{"compound": "trigonal Ba2SrAu6", "space_group": "P-31m", "system": "neutral interstitial oxygen atom (O_i), cell size N_atoms = 27", "method": "DFT (LDA)", "remark": "doubtful: the average over energy may be far from the value at the Fermi level itself, and can even change the other way", "DOS within ~0.4 eV of EF [states/eV per atom]": 0.284}
{"compound": "monoclinic Sc5CO5", "space_group": "C2/m", "method": "DFT-r2SCAN", "DOS within ~0.4 eV of EF [states/eV per atom]": 0.183}
{"compound": "Sc3CoAu2", "space_group": "P4/mmm", "method": "DFT (LDA)", "DOS within ~0.4 eV of EF [states/eV per atom]": 0.810, "spin polarization around the Fermi energy [%]": -0.17, "max. atomic spin moment ms [μB]": 0.356}
{"compound": "triclinic Zr4Ti3N7", "space_group": "P-1", "system": "neutral vacant zirconium site (Va_Zr) (site 1 of 2), cell size N_atoms = 28", "method": "MS1", "DOS within ~0.4 eV of EF [states/eV per atom]": 0.298}
{"compound": "trigonal CaCu6Sb4", "space_group": "P3", "method": "DFT-HSE06", "DOS within ~0.4 eV of EF [states/eV per atom]": 0.305}
{"compound": "rhombohedral Ta3WO6", "space_group": "R3", "method": "DFT-HSE06", "remark": "doubtful: the cells may differ in a second way, such as a distortion that only some of them made, so their differences needn't come from the stated change", "DOS within ~0.4 eV of EF [states/eV per atom]": 0.391}
{"compound": "tetragonal Sr2ZnGa3Al4", "space_group": "P-4m2", "system": "mercury replacing gallium (Hg_Ga) (4-fold site), 1/12 substitution", "method": "DFT-HSE06", "DOS within ~0.4 eV of EF [states/eV per atom]": 0.211}
{"compound": "monoclinic Zr2PdGe2", "space_group": "C2/m", "system": "silicon replacing germanium (Si_Ge) (next to 1 Ge, 3 Pd and 5 Zr), 1/12 substitution", "method": "DFT-HSE06", "DOS within ~0.4 eV of EF [states/eV per atom]": 0.350}
{"compound": "monoclinic TaTe2 (tantalum ditelluride)", "space_group": "Cm", "method": "OFR2", "DOS within ~0.4 eV of EF [states/eV per atom]": 0.620}
{"compound": "CoPt3", "space_group": "Pm-3m", "method": "TASK", "DOS within ~0.4 eV of EF [states/eV per atom]": 0.952, "spin polarization around the Fermi energy [%]": -39.82, "max. atomic spin moment ms [μB]": 2.281, "lab value": "ordered moment = 1.64 μB (L1_2 ordered, for Co, bulk, chemically ordered, polarized neutron scattering)"}
{"compound": "SrNiGe3", "space_group": "I4mm", "system": "neutral Ge vacancy (6-fold site), 25-atom cell", "method": "HISS", "DOS within ~0.4 eV of EF [states/eV per atom]": 0.286}
{"compound": "Mg6GaSn", "space_group": "P4/mmm", "system": "As substituting for Sn, 1 in 8", "method": "DFT-HSE06", "DOS within ~0.4 eV of EF [states/eV per atom]": 0.303}
{"compound": "D019 WIr3", "space_group": "P63/mmc", "system": "antimony replacing tungsten (Sb_W), 25% Sb-doped", "method": "r2SCAN+SOC", "DOS within ~0.4 eV of EF [states/eV per atom]": 0.533}
{"compound": "tetragonal SrCaBi6", "space_group": "P4/mmm", "system": "cadmium replacing bismuth (Cd_Bi) (next to 8 Bi and 4 Sr), 1/24 substitution", "method": "LAK", "remark": "doubtful", "DOS within ~0.4 eV of EF [states/eV per atom]": 0.490}
{"compound": "monoclinic Ba3Ga2Si2", "space_group": "C2/m", "system": "indium replacing silicon (In_Si), 1/10 substitution", "method": "DFT-r2SCAN", "DOS within ~0.4 eV of EF [states/eV per atom]": 0.432}
{"compound": "tetragonal Y4AgIn", "space_group": "P4/mmm", "system": "platinum replacing silver (Pt_Ag), 1/4 substitution", "method": "r2SCAN+SOC", "DOS within ~0.4 eV of EF [states/eV per atom]": 1.115}
{"compound": "trigonal YRhZn", "space_group": "P31m", "system": "neutral rhodium-on-yttrium antisite defect (Rh_Y), cell size N_atoms = 27", "method": "DFT (LDA)", "DOS within ~0.4 eV of EF [states/eV per atom]": 0.504}
{"compound": "tetragonal PtNi3Si2", "space_group": "P4mm", "system": "neutral vacant silicon site (Va_Si) (next to 8 Ni and 1 Pt), cell size N_atoms = 24", "method": "DFT-PBEsol", "DOS within ~0.4 eV of EF [states/eV per atom]": 0.507}
{"compound": "tetragonal Yb2Au2Pb", "space_group": "P4/mbm", "system": "tin replacing lead (Sn_Pb), 1/6 substitution", "method": "DFT-r2SCAN", "remark": "doubtful: the average over energy may be far from the value at the Fermi level itself, and can even change the other way", "DOS within ~0.4 eV of EF [states/eV per atom]": 4.564}
{"compound": "hexagonal TaN (tantalum nitride)", "space_group": "P-62m", "method": "rSCAN", "DOS within ~0.4 eV of EF [states/eV per atom]": 0.101}
{"compound": "D03 Fe3Ga", "space_group": "Fm-3m", "method": "HSEsol", "DOS within ~0.4 eV of EF [states/eV per atom]": 0.455, "spin polarization around the Fermi energy [%]": -51.35, "max. atomic spin moment ms [μB]": 3.161, "lab value": "ordered moment = 2.18 μB (for Fe, 298 K, site D)"}
{"compound": "T′-lanthanum cuprate", "system": "molybdenum replacing lanthanum (Mo_La), 1/10 substitution", "method": "DFT-PBEsol", "DOS within ~0.4 eV of EF [states/eV per atom]": 0.149, "spin polarization around the Fermi energy [%]": -2.08, "net μ_spin per cell [μB]": 1.034}
{"compound": "hexagonal Cr4AuGaC2", "space_group": "P-6m2", "system": "neutral vacant chromium site (Va_Cr) (site 2 of 2), cell size N_atoms = 32", "method": "DFT-r2SCAN", "remark": "doubtful: the cells may be in different spin or electronic states, so their differences needn't come from the stated change", "DOS within ~0.4 eV of EF [states/eV per atom]": 0.685}
{"compound": "rhombohedral Au6InBi5", "space_group": "R32", "method": "DFT-r2SCAN", "DOS within ~0.4 eV of EF [states/eV per atom]": 0.392}
{"compound": "orthorhombic Hf3ZnO", "space_group": "Cmcm", "system": "indium replacing zinc (In_Zn), 1/6 substitution", "method": "DFT-r2SCAN", "DOS within ~0.4 eV of EF [states/eV per atom]": 0.516}
{"compound": "tetragonal TaVPd6", "space_group": "P4/mmm", "system": "hafnium replacing tantalum (Hf_Ta), 1/4 substitution", "method": "r2SCAN+rVV10", "DOS within ~0.4 eV of EF [states/eV per atom]": 0.363, "net μ_spin per cell [μB]": 8.089, "max. atomic spin moment ms [μB]": 2.121}
{"compound": "tetragonal Nb4N3", "system": "lead replacing niobium (Pb_Nb) (5-fold site), 25% Pb-doped", "method": "rev-vdW-DF2", "DOS within ~0.4 eV of EF [states/eV per atom]": 0.396}
{"compound": "trigonal CV2", "space_group": "P-3m1", "system": "germanium replacing carbon (Ge_C), 1/9 substitution", "method": "DFT (LDA)", "DOS within ~0.4 eV of EF [states/eV per atom]": 0.711}
{"compound": "tetragonal CuNi5Te8", "space_group": "I-4m2", "method": "DFT (LDA)", "DOS within ~0.4 eV of EF [states/eV per atom]": 0.649}
{"compound": "tetragonal CdSnS2", "space_group": "P4/mmm", "system": "neutral sulfur-on-tin antisite defect (S_Sn), cell size N_atoms = 32", "method": "DFT-HSE06", "DOS within ~0.4 eV of EF [states/eV per atom]": 0.176}
{"compound": "Ni17Si", "space_group": "Amm2", "system": "close pair", "method": "DFT-PBEsol", "DOS within ~0.4 eV of EF [states/eV per atom]": 1.523, "spin polarization around the Fermi energy [%]": -55.55, "net μ_spin per cell [μB]": 16.95, "max. atomic spin moment ms [μB]": 0.659, "defect–defect interaction energy (negative if attractive) [eV]": 0.223}
{"compound": "Co3ZnGa2", "space_group": "P4/mmm", "method": "DFT-HSE06", "DOS within ~0.4 eV of EF [states/eV per atom]": 0.226}